Computed values

Crystal; Symmetry; Method; Result
Y2Si2O7; P21/m; r2SCAN; "electron effective mass at 36° from the normal to the ab plane 0.48 m₀; electron effective mass along b 0.50 m₀; m_e* (36° from [100]) 0.55 m₀"
triclinic NiNaCl4; P-1; r2SCAN+U+rVV10; "effective mass of electrons at an angle of 14° to [011] 0.91 m₀; effective mass of electrons at an angle of 17° to [1−11] 2.4 m₀"
Sr2CeMgS5; Cmc21; r2SCAN; conduction-band effective mass along a 28 m₀
orthorhombic Y2Te2S; Ibam; r2SCAN+rVV10; "electron effective mass along b 0.28 m₀; electron mass parallel to the c-axis 0.36 m₀; conduction-band effective mass along a 1.1 m₀"
monoclinic TcTlH2Br8; C2/m; r2SCAN+rVV10; "electron effective mass along b 2.4 m₀; m_e* (20° from [100]) 3.0 m₀; electron effective mass at 20° from the normal to the ab plane 4.1 m₀"
orthorhombic NaCeC2O6; Pmc2_1; r2SCAN+U; "conduction-band effective mass along a 20 m₀; electron mass parallel to the c-axis 48 m₀"
monoclinic SmLaNI2Br; C2/m; r2SCAN+rVV10; "electron effective mass along b 0.82 m₀; m_e* (11° from [100]) 1.2 m₀; electron effective mass at 11° from the normal to the ab plane 2.2 m₀"
triclinic C10H13NO5Rh; P-1; r2SCAN+rVV10; "electron effective mass m* along a direction tilted 26° from the reciprocal axis a* 3.4 m₀; electron effective mass along [1−1−1] 12 m₀; effective mass of electrons at an angle of 18° to [01−1] 20 m₀"
C18H8N4O2; C2/m; r2SCAN+rVV10; "electron effective mass along b 1.5 m₀; electron mass parallel to the c-axis 1.9 m₀; electron effective mass perpendicular to the bc plane 31 m₀"
orthorhombic CuYLa2Te5; Cmc2_1; r2SCAN+rVV10; "conduction-band effective mass along a 0.33 m₀; electron mass parallel to the c-axis 0.53 m₀; electron effective mass along b 0.72 m₀"
FeAs2O; Pmc21; r2SCAN+rVV10; "conduction-band effective mass along a 0.32 m₀; electron effective mass along b 0.57 m₀; electron mass parallel to the c-axis 0.86 m₀"
NaAuP2; C2/c; r2SCAN; "effective mass of electrons at an angle of 3° to [101] 0.25 m₀; effective mass of electrons at an angle of 3° to [10−1] 0.42 m₀; electron effective mass along b 0.55 m₀"
Sr3SnS4; Pmmm; r2SCAN+rVV10; "electron effective mass along b 0.078 m₀; conduction-band effective mass along a 2.6 m₀; electron mass parallel to the c-axis 30 m₀"
monoclinic Ba5As2O12S2; Pm; r2SCAN; "m_e* (13° from [001]) 0.50 m₀; electron effective mass m* along a direction tilted 13° from the reciprocal axis a* 0.51 m₀; electron effective mass along b 0.56 m₀"
triclinic RuSrF6; P-1; r2SCAN; "m_e* (15° from [100]) 4.8 m₀; effective mass of electrons at an angle of 20° to [011] 7.9 m₀; effective mass of electrons at an angle of 22° to [01−1] 11 m₀"
rhombohedral PuCsTe2; R-3m; r2SCAN+rVV10; in-plane electron effective mass m*_ab 6.5 m₀
triclinic IrPdNa2F8; P-1; r2SCAN; electron effective mass at 10° from the normal to the ac plane 49 m₀
Rb2LiLuSb2; Ibam; r2SCAN+rVV10; "electron mass parallel to the c-axis 0.63 m₀; conduction-band effective mass along a 1.6 m₀; electron effective mass along b 5.9 m₀"
rhombohedral TlSnS2O8; R-3; r2SCAN; in-plane electron effective mass m*_ab 9.3 m₀
BiCuNiSe3; P212121; r2SCAN; "electron effective mass along b 0.39 m₀; conduction-band effective mass along a 0.41 m₀; electron mass parallel to the c-axis 0.65 m₀"
orthorhombic PdHgCsF5; Imma; r2SCAN; "electron effective mass along b 1.4 m₀; conduction-band effective mass along a 1.6 m₀; electron mass parallel to the c-axis 2.0 m₀"
orthorhombic PaNiKO4; Imma; r2SCAN+U; "conduction-band effective mass along a 14 m₀; electron effective mass along b 20 m₀; electron mass parallel to the c-axis 44 m₀"
PbH4Se; Cmcm; r2SCAN+rVV10; "conduction-band effective mass along a 0.13 m₀; electron mass parallel to the c-axis 0.98 m₀; electron effective mass along b 9.8 m₀"
monoclinic Ti2Fe4BaO11; C2/c; r2SCAN+U; "electron effective mass along b 2.3 m₀; effective mass of electrons at an angle of 17° to [101] 3.5 m₀; effective mass of electrons at an angle of 25° to [10−1] 5.1 m₀"
rhombohedral NpBi3Ag3S8; R-3m; r2SCAN; "in-plane electron effective mass m*_ab 0.42 m₀; electron mass parallel to the c-axis 3.5 m₀"
monoclinic VGa2KO6; C2/c; r2SCAN; "electron effective mass along b 2.5 m₀; electron effective mass along [10−1] 2.6 m₀; effective mass of electrons at an angle of 23° to [101] 3.5 m₀"
monoclinic CdKPS4; P2_1/m; r2SCAN+rVV10; "electron effective mass along b 0.43 m₀; effective mass of electrons at an angle of 14° to [10−1] 1.1 m₀; effective mass of electrons at an angle of 3° to [101] 3.8 m₀"
monoclinic RhLiNaF5; C2/c; r2SCAN; "electron mass parallel to the c-axis 1.1 m₀; electron effective mass along b 25 m₀"
NaInZrBr6; P-31c; r2SCAN+rVV10; "in-plane electron effective mass m*_ab 1.4 m₀; electron mass parallel to the c-axis 1.1 m₀"
monoclinic BSeF; C2/m; r2SCAN+rVV10; "electron effective mass along b 0.15 m₀; m_e* (3° from [001]) 1.9 m₀; electron effective mass m* along a direction tilted 3° from the reciprocal axis a* 5.8 m₀"
C13H11NO5; P-1; r2SCAN+rVV10; "effective mass of electrons at an angle of 2° to [1−11] 3.6 m₀; effective mass of electrons at an angle of 15° to [110] 14 m₀; effective mass of electrons at an angle of 19° to [1−1−1] 15 m₀"
monoclinic Mo2GdCsO8; P2/c; r2SCAN; "electron effective mass along b 2.3 m₀; electron mass parallel to the c-axis 2.4 m₀; conduction-band effective mass along a 26 m₀"